| crystal | symmetry | system | theory | remark | result |
|---|---|---|---|---|---|
| ordered In$_{0.6}$Ga$_{0.4}$Te | #139 | - | v2-sregTM | - | electronic density of states near the Fermi level (within about 0.2 eV) 0.429 states/eV per atom |
| FePt$_{5}$Zn$_{4}$ | #123 | (110) face, slab thickness = 6.0 Å | r2SCAN+rVV10 | doubtful | electronic density of states near the Fermi level (within about 0.2 eV) 0.344 states/eV per atom; DOS spin polarization near E$_{F}$ -41.70 % |
| Y$_{2}$ScZr$_{3}$N$_{6}$ | #12 | (010) face, slab thickness = 9.8 Å | HSE06 | - | electronic density of states near the Fermi level (within about 0.2 eV) 0.368 states/eV per atom |
| BaPt$_{2}$Zn$_{2}$ | #139 | (100) face, slab thickness = 8.6 Å | HSE12s | - | electronic density of states near the Fermi level (within about 0.2 eV) 0.359 states/eV per atom |
| L12 NbRu3 | Pm-3m | - | HSE06 | - | electronic density of states near the Fermi level (within about 0.2 eV) 0.889 states/eV per atom; average band velocity magnitude at E$_{F}$ 6.093 10⁵ m/s |
| Mn | #63 | (010) face, slab thickness = 13.7 Å | optB86b-vdW | - | electronic density of states near the Fermi level (within about 0.2 eV) 1.421 states/eV per atom |
| La$_{2}$ScAg | #99 | (110) face, slab thickness = 10.0 Å | PBEsol | - | electronic density of states near the Fermi level (within about 0.2 eV) 1.240 states/eV per atom |
| DyHg | #221 | (110) face, slab thickness = 5.2 Å | MS0 | doubtful: the cells may be in different spin or electronic states, so their differences needn't come from the stated change | electronic density of states near the Fermi level (within about 0.2 eV) 2.030 states/eV per atom; DOS spin polarization near E$_{F}$ -57.87 %; maximum atom-resolved spin moment 4.328 Bohr magnetons |
| Zr$_{2}$GaC | #160 | (11$\bar{2}$0) face, slab thickness = 6.6 Å | HISS | - | electronic density of states near the Fermi level (within about 0.2 eV) 0.674 states/eV per atom |
| SrLa$_{5}$Ag$_{6}$ | #65 | (010) face, slab thickness = 8.0 Å | PBEsol | - | electronic density of states near the Fermi level (within about 0.2 eV) 1.146 states/eV per atom |
| La3BiS2 | P-3m1 | (11-20) surface, 6.4 Å film | PBEsol | - | electronic density of states near the Fermi level (within about 0.2 eV) 0.455 states/eV per atom |
| Y5CuIn4 | P4/mmm | (110) surface, 4.9 Å film | r2SCAN | - | electronic density of states near the Fermi level (within about 0.2 eV) 0.884 states/eV per atom |
| ordered Ga$_{0.5}$Al$_{0.5}$As$_{0.5}$Sb$_{0.5}$ | #8 | (010) face, slab thickness = 5.3 Å | LDA | - | electronic density of states near the Fermi level (within about 0.2 eV) 0.320 states/eV per atom |
| L21 ScPd$_{2}$In | - | (110) face, slab thickness = 9.2 Å | WC | - | electronic density of states near the Fermi level (within about 0.2 eV) 0.485 states/eV per atom |
| BaCuGe$_{3}$ | #107 | (100) face, slab thickness = 9.0 Å | PBEsol | doubtful | electronic density of states near the Fermi level (within about 0.2 eV) 0.301 states/eV per atom |
| SrRhCoSi$_{2}$ | #119 | (100) face, slab thickness = 8.0 Å | PBEsol | - | electronic density of states near the Fermi level (within about 0.2 eV) 0.568 states/eV per atom |
| K$_{2}$MgCoH$_{6}$ | #164 | (11$\bar{2}$0) face, slab thickness = 11.5 Å | r2SCAN | - | electronic density of states near the Fermi level (within about 0.2 eV) 0.303 states/eV per atom |
| Sc$_{2}$Cu$_{2}$Bi | #127 | (101) face, slab thickness = 10.0 Å | r2SCAN | - | electronic density of states near the Fermi level (within about 0.2 eV) 0.571 states/eV per atom |
| LaCu$_{2}$Zn$_{4}$ | #139 | (101) face, slab thickness = 4.0 Å | PBEsol | - | electronic density of states near the Fermi level (within about 0.2 eV) 0.694 states/eV per atom |
| ScAu$_{2}$Zn | #225 | - | r2SCAN+D3(BJ)-ATM | - | electronic density of states near the Fermi level (within about 0.2 eV) 0.460 states/eV per atom; average band velocity magnitude at E$_{F}$ 7.765 10⁵ m/s |
| Pt3Ni | I4/mmm | (100) surface, 7.7 Å film | PBEsol | - | electronic density of states near the Fermi level (within about 0.2 eV) 1.646 states/eV per atom; DOS spin polarization near E$_{F}$ -21.26 %; maximum atom-resolved spin moment 0.751 Bohr magnetons |
| TiTa$_{2}$Nb$_{2}$ | #12 | (100) face, slab thickness = 20.0 Å | PBEsol | - | electronic density of states near the Fermi level (within about 0.2 eV) 1.438 states/eV per atom |
| Hf3Cu4Si2 | P-62m | (10-10) surface, 16.2 Å film | r2SCAN+SOC | - | electronic density of states near the Fermi level (within about 0.2 eV) 0.451 states/eV per atom |
| Y3Au2Zn | P4/mmm | (110) surface, 10.1 Å film | r2SCAN | - | electronic density of states near the Fermi level (within about 0.2 eV) 0.712 states/eV per atom |
| Mg$_{2}$PdSn$_{2}$ | #141 | - | vdW-DF2 | - | electronic density of states near the Fermi level (within about 0.2 eV) 0.254 states/eV per atom |
| Pr$_{2}$O$_{2}$Te | #139 | (101) face, slab thickness = 7.6 Å | PBEsol+SOC | - | electronic density of states near the Fermi level (within about 0.2 eV) 2.418 states/eV per atom; maximum atom-resolved spin moment 1.859 Bohr magnetons; largest magnitude of the atomic orbital moment μ$_{L}$ 1.561 Bohr magnetons |
| rock-salt YSb | - | (001) face, slab thickness = 12.2 Å | r2SCAN+rVV10 | - | electronic density of states near the Fermi level (within about 0.2 eV) 0.075 states/eV per atom |
| Ir$_{3}$Ni | #47 | - | HSE06 | - | electronic density of states near the Fermi level (within about 0.2 eV) 0.832 states/eV per atom; average band velocity magnitude at E$_{F}$ 4.633 10⁵ m/s |
| Ti2ZnAl3 | Cmmm | (100) surface, 5.8 Å film | HSE12s | - | electronic density of states near the Fermi level (within about 0.2 eV) 0.451 states/eV per atom |
| Ca$_{3}$Mg$_{2}$In$_{3}$ | #71 | - | LDA | - | electronic density of states near the Fermi level (within about 0.2 eV) 0.440 states/eV per atom |
| CaPd$_{2}$Sn | #59 | (100) face, slab thickness = 11.4 Å | r2SCAN | - | electronic density of states near the Fermi level (within about 0.2 eV) 0.435 states/eV per atom |
| Li$_{2}$Ta$_{3}$N$_{5}$ | #12 | (100) face, slab thickness = 9.7 Å | HSE06 | - | electronic density of states near the Fermi level (within about 0.2 eV) 0.113 states/eV per atom |